Simulation summary

r²SCAN+rVV10 with HSE06 band edges gives tetragonal Ni3P(110) on monoclinic Cu2SnS3(010) (remark: this method failed a lab check: a barrier's change between two metals on one substrate) an electron barrier of -0.00848 eV and a hole barrier of 0.611 eV.

r²SCAN+rVV10 with HSE06 band edges gives fcc Cu(111) on monoclinic Te2O5(100) (remark: this method failed a lab check: a barrier's change between two metals on one substrate) an electron barrier of 0.690 eV and a hole barrier of 2.65 eV.

r²SCAN+rVV10 predicts that Fm-3m Ag(110) on Pnma Ca2GeO4(100) (remark: this method failed a lab check: work of separation) has a work of separation of 0.828 J/m².

In experiments on BeTe (F-43m), the smallest direct gap is 4.1 eV (298 K). G0W0 from r²SCAN gives B3 BeTe (start: r²SCAN) a least direct gap by G0W0 from r2SCAN of 5.07 eV and an excess of the least direct gap over the band gap by G0W0 from r2SCAN of 1.82 eV.

r²SCAN+rVV10 predicts that bcc Mo(111) on fcc Cu(111) has a work of separation of 3.49 J/m², a shortest distance across of 2.38 Å and a contact potential of -0.947 eV.

a learned potential, on a structure that it relaxed and DFT didn't predicts that Fe4Co5 (I4/mmm) (partner: MgO(001), face: (0 0 1)) has a work of adhesion to MgO(001) by a learned potential, on a structure that it relaxed and DFT didn't of 1.98 J/m², a wetting ratio with MgO(001) by a learned potential, on a structure that it relaxed and DFT didn't of 0.35 and an energy of the interface with MgO(001) by a learned potential, on a structure that it relaxed and DFT didn't of 2.00 J/m².

r²SCAN+rVV10 with HSE06 band edges predicts that fcc Pt(100) on emplectite BiCuS2(001), lattice match 2 (remark: this method failed a lab check: a barrier's change between two metals on one substrate) has an electron barrier of 0.486 eV and a hole barrier of 0.716 eV.

r²SCAN+rVV10 gives monolayer GaSe in contact with Sn(101) a unrelaxed work of separation of 0.287 J/m², a spacing of 3.39 Å, a work function of the contact of 4.14 eV and a change of vacuum level on adding the sheet of -0.0487 eV.

r²SCAN+rVV10 gives tetragonal Ni3P(110) on cubic ScPdSb(110) (remark: this method failed a lab check: work of separation) a work of separation of 2.18 J/m².

r²SCAN+rVV10 predicts that L12 HfIr3(111) on rhombohedral NaScO2(0001) (remark: this method failed a lab check: work of separation) has a work of separation of 0.583 J/m².

r²SCAN+rVV10 gives the SrSnO3(001)/Sb(0001) interface (remark: this method failed a lab check: a work of adhesion's change between two substrates) a work of separation of 0.560 J/m² and a work of adhesion (at most twice the metal's surface energy) of 0.565 J/m².

r²SCAN+rVV10 gives Pm-3m YMg(100) on Fm-3m TiN(100) a work of separation of 1.79 J/m², a shortest distance across of 2.36 Å and a contact potential of 0.217 eV.

r²SCAN+rVV10 gives orthorhombic Sr2Ta2O7(010) on tetragonal BaTiO3(110) a work of separation of 1.07 J/m², a shortest distance across of 2.37 Å and an interface dipole of -0.431 eV.

r²SCAN+rVV10 with HSE06 band edges gives fcc Ni(111) on trigonal Se(10-10) (remark: this method failed a lab check: a barrier's change between two metals on one substrate) an electron barrier of 0.916 eV and a hole barrier of 0.659 eV.

r²SCAN+rVV10 predicts that AuCu3-type TmIn3(100) on tetragonal TiAl(110) has a work of separation of 2.19 J/m², a shortest distance across of 2.78 Å and a contact potential of -0.621 eV.

r²SCAN predicts that PrRh2Ge2(0 0 1) surface (I4/mmm) has a surface energy of 1.23 J/m2.

r²SCAN+rVV10 predicts that bcc Li(111) on CsCl-type SmRh(111), lattice match 3 has a work of separation of 2.19 J/m², a shortest distance across of 2.54 Å and a contact potential of -0.893 eV.

r²SCAN+rVV10 predicts that orthorhombic SrCO3(101) on orthorhombic Cd2GeAs4(001) has a work of separation of 0.270 J/m², a shortest distance across of 2.23 Å and an interface dipole of -0.651 eV.

r²SCAN+rVV10 gives rhombohedral LaCuO2(01-12) on cubic Ge(100) a shortest distance across of 1.89 Å and an interface dipole of -1.80 eV.

r²SCAN+rVV10 predicts that Fm-3m ThSe(100) on Fm-3m PbSe(100) (remark: this method failed a lab check: work of separation) has a work of separation of 1.25 J/m².

r²SCAN+rVV10 predicts that monolayer ZrS2 on Al(100) has a unrelaxed work of separation of 0.534 J/m², a spacing of 2.62 Å, a work function of the contact of 4.45 eV and a change of vacuum level on adding the sheet of 0.862 eV.

r²SCAN+rVV10 with HSE06 band edges predicts that the PbF2(111)/CuPd(110) interface has an electron barrier of 2.67 eV.

r²SCAN+rVV10 with HSE06 band edges predicts that monoclinic As2Te3(201)/cubic BP(110) has a valence offset (film less substrate) of 0.305 eV and a conduction offset (film less substrate) of -0.980 eV.

r²SCAN+rVV10 with HSE06 band edges gives γ′-Cu3Al(100) on trirutile ZnSb2O6(101) (remark: this method failed a lab check: a barrier's change between two metals on one substrate) an electron barrier of -0.256 eV and a hole barrier of 3.07 eV.